| formula | system | theory | remark | reaction energy of the ligand's uptake [eV] |
|---|---|---|---|---|
| clean CoO(100) surface | reaction CoCl2* + PMe3(g) → CoCl2(PMe3)* at a top Co atom (originally bonded to 5 O), surface unit cell of 1.42 nm² | rev-vdW-DF2//r2SCAN+rVV10 | not checked against measurements; includes a rearrangement of the surface; its electronic state is in doubt | -1.53 |
| ZrO₂(-111) (monoclinic phase, bare surface) | reaction Zr(CH3COO)3* + CH3COOH(g) → Zr(CH3COO)4* + H* (on O) at a top Zr atom (originally bonded to 6 O), surface unit cell of 1.33 nm² | HSE06-D3(BJ)//r2SCAN+rVV10 | not checked against measurements; a state may be metastable | -0.50 |
| GaF₃(01-12), fivefold site | reaction Ga* + F* + SiBr4(g) → GaBr* + SiFBr3(g) at a top Ga atom (originally bonded to 5 F), surface unit cell of 2.01 nm² | HSE06-D3(BJ)//r2SCAN+rVV10 | not checked against measurements; a state may be metastable | -0.72 |
| HfF₄(100) facet | reaction Hf* + en(g) → Hf(en)* (en = ethylenediamine) at a top Hf atom (originally bonded to 6 F), surface unit cell of 1.52 nm² | ωB97M-V//r2SCAN+rVV10 | not checked against measurements | -2.98 |
| α-AlF₃ (11-20) | reaction Al* + F* + SiBr4(g) → AlBr* + SiFBr3(g) at a top Al atom (originally bonded to 5 F), surface unit cell of 1.39 nm² | RPBE//r2SCAN+rVV10 | not checked against measurements | -0.03 |
| SrF2(111) | reaction Sr(HCOO)* + F* + HCOOH(g) → Sr(HCOO)2* + HF(g) at a top Sr atom (originally bonded to 7 F), 1.29 nm² cell | HSE06-D3(BJ)//r2SCAN+rVV10 | not checked against measurements | 0.08 |
| YF₃(010) facet | reaction YI* + F* + SiI4(g) → YI2* + SiFI3(g) at a top Y atom (originally bonded to 8 F), surface unit cell of 1.66 nm² | RPBE//r2SCAN+rVV10 | not checked against measurements | 0.07 |
| bare (111) facet of bixbyite-structured Y₂O₃ | reaction YCl3(PMe3)* + PMe3(g) → YCl3(PMe3)2* at a top Y atom (originally bonded to 5 O), surface unit cell of 1.94 nm² | rev-vdW-DF2//r2SCAN+rVV10 | not checked against measurements; a state may be metastable | -0.51 |
| β-ZrF₄(-111) surface | reaction ZrI2* + F* + SiI4(g) → ZrI3* + SiFI3(g) at a top Zr atom (originally bonded to 6 F), surface unit cell of 1.80 nm² | RPBE//r2SCAN+rVV10 | not checked against measurements | 0.33 |
| rutile SnO₂(110) fluorinated to a coverage of 9.3 F atoms/nm² | reaction Sn* + THF(g) → Sn(THF)* at a top Sn atom (originally bonded to 5 O and 1 F), surface unit cell of 1.29 nm² | ωB97M-V//r2SCAN+rVV10 | not checked against measurements; a state may be metastable; sensitive to the slab's thickness | 0.61 |
| SnF₄(001) facet | reaction Sn* + en(g) → Sn(en)* (en = ethylenediamine) at a top Sn atom (originally bonded to 6 F), surface unit cell of 1.65 nm² | RPBE//r2SCAN+rVV10 | not checked against measurements | -1.71 |
| clean (0001)-oriented α-Al₂O₃ slab | reaction AlCl3* + N2H4(g) → AlCl3(N2H4)* at a top Al atom (originally bonded to 3 O), surface unit cell of 1.37 nm² | rev-vdW-DF2//r2SCAN+rVV10 | not checked against measurements; a state may be metastable | 0.94 |
| NiF₂(110) facet | reaction Ni* + F* + HCOOH(g) → Ni(HCOO)* + HF(g) at a top Ni atom (originally bonded to 5 F), surface unit cell of 1.20 nm² | HSE06-D3(BJ)//r2SCAN+rVV10 | not checked against measurements | -0.67 |
| GaN (0001) slab carrying 0.75 F per top Ga | reaction Ga* + F* + CH3OH(g) → Ga(OCH3)* + HF(g) at a top Ga atom (originally bonded to 3 N and 3 F), surface unit cell of 1.40 nm² | RPBE//r2SCAN+rVV10 | not checked against measurements; the polar slab has an unscreened field | -0.14 |
| clean MgO(100) surface | reaction MgCl2* + NMe3(g) → MgCl2(NMe3)* at a top Mg atom (originally bonded to 5 O), surface unit cell of 1.41 nm² | RPBE//r2SCAN+rVV10 | not checked against measurements; a state may be metastable | 0.14 |
| bare anatase TiO₂(101) | reaction Ti(tfac)2* + Htfac(g) → Ti(tfac)3* + H* (on O) (tfac = trifluoroacetylacetonate) at a top Ti atom (originally bonded to 5 O), surface unit cell of 1.55 nm² | HSE06-D3(BJ)//r2SCAN+rVV10 | not checked against measurements; a state may be metastable; crowded by its periodic images | -0.67 |
| FeCl₂(10-14) facet | reaction Fe(NH3)* + NH3(g) → Fe(NH3)2* at a top Fe atom (originally bonded to 5 Cl), surface unit cell of 1.50 nm² | r2SCAN+rVV10 | not checked against measurements | -0.80 |
| amorphous HfOF2 | reaction Hf(C2H5)3* + F* + Zn(C2H5)2(g) → Hf(C2H5)4* + ZnF(C2H5)(g) at a top Hf atom (originally bonded to 6 F), 1.39 nm² cell | rev-vdW-DF2//r2SCAN+rVV10 | not checked against measurements; one site of one small amorphous model | 1.79 |
| chlorinated monoclinic HfO2(-111), with 9.2 Cl per nm² | reaction Hf(dmae)2* + Cl* + Hdmae(g) → Hf(dmae)3* + HCl(g) (dmae = 2-dimethylaminoethoxide) at a top Hf atom (originally bonded to 4 O and 3 Cl), 1.31 nm² cell | RPBE//r2SCAN+rVV10 | not checked against measurements; includes the strain of a crowded layer; may include a rearrangement of the surface | 0.84 |
| β-PbF₂(111) surface | reaction PbH* + F* + SiH4(g) → PbH2* + SiH3F(g) at a top Pb atom (originally bonded to 7 F), surface unit cell of 1.35 nm² | ωB97M-V//r2SCAN+rVV10 | not checked against measurements; a state may be metastable; may include a rearrangement of the surface | 0.40 |
| CoF₂(110) facet | reaction Co* + F* + Sn(acac)2(g) → Co(acac)* + SnF(acac)(g) at a top Co atom (originally bonded to 5 F), surface unit cell of 1.25 nm² | HSE06-D3(BJ)//r2SCAN+rVV10 | not checked against measurements | -0.78 |
| LaF₃(0001) facet | reaction La(SCH3)* + F* + CH3SH(g) → La(SCH3)2* + HF(g) at a top La atom (originally bonded to 9 F), surface unit cell of 1.33 nm² | rev-vdW-DF2//r2SCAN+rVV10 | not checked against measurements | 0.69 |
| MnCl₂(10-14) facet | reaction Mn* + PEt3(g) → Mn(PEt3)* at a top Mn atom (originally bonded to 5 Cl), surface unit cell of 1.58 nm² | r2SCAN+rVV10 | not checked against measurements | -1.45 |
| (100) face of ZnCl₂ in the δ phase | reaction Zn* + PEt3(g) → Zn(PEt3)* at a top Zn atom (originally bonded to 4 Cl), surface unit cell of 1.82 nm² | rev-vdW-DF2//r2SCAN+rVV10 | not checked against measurements | -1.17 |